First-principles data

reaction AlH(CH3)2* → Al(CH3)2* + H* on Al-terminated γ-TiAl(110) precovered with 4.4 N(CH3)2 per nm², surface cell area 1.37 nm² | r2SCAN+rVV10//rev-vdW-DF2 (remark: this method puts whole depositions too far uphill; the layer rearranges into a higher form than its reference, and a lower one may exist; an adsorbed state may be short-lived; the slab's lower magnetic state isn't used) | energy change of the surface reaction, each species adsorbed on its own -1.06 eV
HF-mediated Si–N bond breaking with H3O⁺ participation in the Si(NH2)3-NHSi(OH)3 cluster model of SiN_x in aqueous media, associative route in 1 M pre-associated etchant with 3 extra explicit solvent waters | ωB97M-V/C-PCM//B3LYP-D4 (remark: this method missed its lab check) | Gibbs energy change from the isolated reactants to the fifth transition state (H transfer) at 25 °C -124.0 kJ mol⁻¹ | G_rel of the 5th intermediate (adduct, T = 25 °C, referenced to separated reactants) -155.3 kJ mol⁻¹ | free energy of the sixth intermediate, an adduct, with respect to the isolated reactants at 25 °C -130.7 kJ mol⁻¹ | Gibbs free energy of the Si–N-cleavage TS7 relative to the free reactants at 25 °C -107.0 kJ mol⁻¹
bare β-Si3N4(0001), N atom (bonded to 2 C and Sn; N-C 1.37 to 1.46 Å, N-Sn 2.10 Å) of intact adsorbed Sn(NMe2)4, coverage 0.67 per nm² | HSE06 ΔSCF on r2SCAN+rVV10 geometries (remark: its lab check passed, but had no case like this; the surface is metastable, as it has a lower form) | binding energy Eb of the nitrogen 1s level with respect to the vacuum level of the surface without adsorbates (calibrated to one measured line) 404.61 eV | EB(N 1s) − EB(substrate N 1s) 1.95 eV
the reaction AlH(CH3)Cl* → AlHCl* + CH3* on Al/Ru-terminated RuAl(110) | harmonic transition-state theory on RPBE//rev-vdW-DF2 (remark: only an estimate, as no saddle converged) | log10 of the forward rate constant in s⁻¹ at 200 °C 9.3 | log10 of the forward rate constant in s⁻¹ at 300 °C 9.7 | log10 of the forward rate constant in s⁻¹ at 400 °C 10.1 | log₁₀(k_−1/s⁻¹), reverse step, per site with θ = 1 for each reacting adsorbate, T = 300 °C 9.9 | log10 of the fraction of gas-phase collisions with the surface that lead to reaction at 300 °C 0.0
hexagonal La2O3, Y(La)-Va(O), charge +1, spin 1/2, on the O site with 6 La at a mean 2.73 Å, about Cs symmetry, nucleus: O with 1 Y at 2.26 Å and 3 La at 2.37 to 2.50 Å, 3.65 Å from the atom with the most spin, mean of 2 alike | r2SCAN on HSE06 geometries | CQ(¹⁷O) -0.81 MHz | Voronoi spin population of the atom 0.044 electrons
Si, Sb(Si)-Te(Si), spin magnetic moments of 0 and 1 μB in charge states +3 and +2, respectively | DD-r2SCAN (remark: the pair isn't bound at some charges; such values missed their lab check) | vertical optical emission energy, conduction band to defect, charge +3 before capture 0.98 eV | vertical hole photoionization energy of the defect in charge state +3 0.17 eV
clean anatase-TiO2(101) slab, C atom (bonded to 3 H and Si; one of 3 alike) of intact adsorbed SiMe3(OMe), areal coverage of 0.86 per square nanometer | r2SCAN on r2SCAN+rVV10 geometries | atoms-in-molecules (AIM) charge on C in the ground state -0.68 e | atoms-in-molecules (AIM) charge on C with the core vacancy present and its charge counted -1.40 e | screening electrons gained by the adsorbate with the core hole (Bader count, which overstates charge transfer) 0.07 | initial-state C 1s CLS range over like atoms (max − min) 0.22 eV
Nb_6 on single-layer MoTe2, unreacted on the surface | rev-vdW-DF2 (remark: the same calculation in r2SCAN+rVV10 missed its lab check; the flat form isn't level) | flat-lying to heaped or upright conversion energy -2.16 eV
α-quartz SiO2 [P3221], B on Si's site next to Ge on Si's site, net spin 1 μB at charge -2 and 0 μB at charge -3, in a metastable form at charge -3 | HISS (remark: one charge is never the lowest (negative U); the pair isn't bound at some charges; an unsure charge correction; such values missed their lab check) | reorganization energy in charge state -2, from the optimized geometry of charge state -3 2.14 eV | reorganization energy in charge state -3, from the optimized geometry of charge state -2 2.62 eV
MgCl2 stacked on HfS2 in parallel orientation, AbC CaB registry, sites labeled bottom to top, uppercase for anions and lowercase for cations, strained to the same lattice parameter | r2SCAN+rVV10 (remark: not checked against measurements) | ΔE relative to AbC AbC stacking 55.50 meV per unit cell | van der Waals gap (distance between facing atomic planes) 3.664 Å | potential step ΔV (upper minus lower vacuum) 80.2 mV
adsorbed SiF3 on the mixed Ru/Si-terminated (110) surface of CsCl-type RuSi with a precoverage of 12.3 F atoms per nm², surface cell area 0.97 nm² | RPBE//rev-vdW-DF2 (remark: the same calculation in rev-vdW-DF2 missed its lab check on clean surfaces; the surface itself rearranges; the layer rearranges into a lower form than its reference; an adsorbed state may be short-lived; the layer has a lower arrangement that the search missed; may include a further rebuilding of the surface) | formation energy relative to HF(g), SiH4(g) and H2(g) -2.41 eV
reaction Ru(PhEt)(chd)* + O* → Ru(cyclo[CH2CHCHCHCHCH])(PhEt)* + OH* on Ru(0001), PhEt: ethylbenzene, chd: 1,3-cyclohexadiene | harmonic transition-state theory on optB88-vdW//rev-vdW-DF2 (remark: the same calculation in rev-vdW-DF2 missed its lab check on barriers; an adsorbate's ring lies on the surface, and has nearly left its metal) | log₁₀(k_−1/s⁻¹), reverse step, per site with θ = 1 for each reacting adsorbate, T = 300 °C -15.0